Simulation summary

compound; space group; functional; result; measured
KFePdF6; P312; r²SCAN+U; "other spins edge below the valence band top 0.31 eV; other spins edge above the conduction band bottom 0.27 eV"; -
Mn3O4; Pbcm; r²SCAN+U shifted to the HSE06 gap; "refractive index at long wavelengths 2.42; electronic permittivity 5.83; refractive index at 589 nm 2.65; birefringence at long wavelengths 0.106; birefringence at 589 nm 0.217; onset of direct absorption at 1 per μm 2.58 eV"; "Mn3O4 (hausmannite, I41/amd): size of the birefringence = 0.31 (at 589 nm); Mn3O4 (tetragonal, I41/amd): refractive index = 2.46 (293 K)"
CuHg2InS4; Pmn21; r2SCAN; "electrons per atom (filled shells, In 5p) 1.5; electrons per atom (filled shells, S 3p) 4.9; band centre from the Fermi level (filled shells, S 3p) -3.51 eV"; -
Ta3WRu; Cmcm; r2SCAN; "mean Bader charge (Ta) 0.70 e; mean Bader charge (W) -0.83 e; mean Bader charge (Ru) -1.28 e"; -